DFT results

C16H19OP (P21) by r²SCAN+rVV10 -> d_NN(C–H) 1.08 Å, minimum C–C interatomic distance 1.39 Å, d_NN(P–O) 1.50 Å
Sc2NiAl3 (P63/mmc) by r2SCAN -> ⟨q_Bader⟩(Sc) 1.40 e, ⟨q_Bader⟩(Ni) -2.41 e, ⟨q_Bader⟩(Al) -0.13 e
tetragonal NaAgThBr6 (P42nm, tetragonal) by r²SCAN+rVV10 -> calculated minimum direct energy gap 3.48 eV, calculated electronic band gap E_g with SOC included 3.43 eV
monoclinic La3AuO6 (P2/m, monoclinic) by r²SCAN shifted to the HSE06 gap -> lowest photon energy with direct absorption coefficient α_dir ≥ 1 μm⁻¹ 3.77 eV, calculated absorption onset energy minus bandgap 0.39 eV, lowest photon energy with direct absorption coefficient α_dir ≥ 10 μm⁻¹ 4.48 eV, 589 nm absorption coefficient due to k-conserving transitions 0.00 per μm, maximum theoretical PV efficiency for a 0.5-micrometer-thick absorber (direct absorption only) 0.5 %
monoclinic KNaMnI4 (P21/m, monoclinic) by r²SCAN+U+rVV10 -> mean combined spin moment of each Mn atom and the polarization it induces 5 Bohr magnetons
monoclinic Ba4SrAg (P21/m, monoclinic) by r2SCAN -> Drude plasma energy ħΩ_p 1.20 eV, Fermi-surface rms average of v_F 2.02 ×10⁵ m/s, ρ_0λ product 76.9 ×10⁻¹⁶ Ω m², lowest plasma frequency ω_p 1.13 eV, maximum plasma energy ħω_p 1.28 eV, ρλ product along the best axis 73.5 ×10⁻¹⁶ Ω m²
LiBr·H2O (Cmcm) by GW (G0W0@r²SCAN) -> calculated bandgap 7.50 eV
C28H14I2N4S12 (P-1) by r²SCAN+rVV10 -> iodine electric field gradient (V_zz) 129 ×10²¹ V/m², EFG asymmetry parameter η at the I site 0.02, magnitude of the I quadrupole coupling constant 2139 MHz, max. NQR freq. (I) 642 MHz
trigonal La2Ni4InAl (P-3m1, trigonal) by r2SCAN -> ε_2 at 3 eV excluding the intraband (Drude) term 11, ε_2 at 5 eV excluding the intraband (Drude) term 6.8
Nb2Ni2GeSi (Pmc21) by r2SCAN -> Drude plasma energy ħΩ_p 2.47 eV, Fermi-surface rms average of v_F 2.27 ×10⁵ m/s, ρ_0λ product 19.6 ×10⁻¹⁶ Ω m², lowest plasma frequency ω_p 1.95 eV, maximum plasma energy ħω_p 2.91 eV, ρλ product along the best axis 13.5 ×10⁻¹⁶ Ω m²
tetragonal SrIr2In2 (I4/mmm, tetragonal) by r2SCAN -> Fermi-level DOS including spin-orbit effects 0.41 per eV per atom
Sr2Pd3AuAs4 (P-4m2) by r2SCAN -> E_f -0.77 eV atom⁻¹
tetragonal La2Ir4InGa3 (P-4m2, tetragonal) by r2SCAN -> real part ε_1 of the complex permittivity for 633 nm light 2.1, imaginary part of the dielectric constant at a wavelength of 633 nm 23
tetragonal ZrMnCuSi2 (I-4m2, tetragonal) by r2SCAN -> calculated bandgap 0.00 eV
tetragonal Sc3Rh5Si2 (P4/mbm, tetragonal) by r2SCAN (remark: metallic, and in good metals electrons carry most of the heat) -> bulk-to-shear modulus ratio 1.99, v_l 6.14 km/s, sound velocity v_T (shear mode) 3.37 km/s, average sound speed v_avg 3.75 km/s, Debye temp. 448 K, κ_L,min 1.1 W/m·K
rhombohedral TaNS (R-3m, rhombohedral) by r²SCAN+rVV10 shifted to the HSE06 gap -> calculated absorption onset energy minus bandgap 0.03 eV, lowest photon energy with direct absorption coefficient α_dir ≥ 10 μm⁻¹ 1.99 eV, 589 nm absorption coefficient due to k-conserving transitions 15 per μm, maximum theoretical PV efficiency for a 0.5-micrometer-thick absorber (direct absorption only) 30.6 %
triclinic KScGe2Cl8 (P-1, triclinic) by r²SCAN+rVV10 -> potassium electric field gradient (V_zz) -1.97 ×10²¹ V/m², EFG asymmetry parameter η at the K site 0.32, magnitude of the K quadrupole coupling constant 2.87 MHz, max. NQR freq. (K) 1.46 MHz, scandium electric field gradient (V_zz) -4.05 ×10²¹ V/m², EFG asymmetry parameter η at the Sc site 0.14
orthorhombic La3NiSn7 (Amm2, orthorhombic) by r2SCAN -> real part ε_1 of the complex permittivity for 633 nm light -1.7, imaginary part of the dielectric constant at a wavelength of 633 nm 21
orthorhombic Zr4N (Cmce, orthorhombic) by r2SCAN -> stiffness matrix element C44 61.2 GPa, stiffness matrix element C55 78.0 GPa, stiffness matrix element C66 37.8 GPa
cubic Y3Pd20P6 (Fm-3m, cubic) by r2SCAN -> unscreened Drude plasma energy 2.82 eV, LSPR quality factor −ε′/ε″ (λ = 633 nm) 0.13, solar absorptance of an opaque sample 45 %, daylight transmission at 10 nm thickness 35 %, mean ε2 over 800–2500 nm (interband only, no Drude term) 36
monoclinic TlCeCr2O8 (C2/m, monoclinic) by r²SCAN+U -> Ce 4f electron count per atom (filled states) 1.2, normalized first moment of the occupied Ce 4f projected density of states about the VBM -0.29 eV, Cr 3d electron count per atom (filled states) 3.9, normalized first moment of the occupied Cr 3d projected density of states about the VBM -6.14 eV, O 2p electron count per atom (filled states) 4.6, normalized first moment of the occupied O 2p projected density of states about the VBM -4.56 eV
Sc2Cr4Co3C3 (C2/c) by r2SCAN -> saturation magnetization 0.79 T, P(E_F) -3 %
trigonal Sr3Au4Zn2Al2 (P-3m1, trigonal) by r2SCAN -> real part ε_1 of the complex permittivity for 633 nm light -6.6, imaginary part of the dielectric constant at a wavelength of 633 nm 14
Zn2NF (Pna21) by r2SCAN -> conduction-band effective mass along a 0.38 m0, electron effective mass m_e* along the b direction 0.38 m0, electron m* (∥ c) 0.39 m0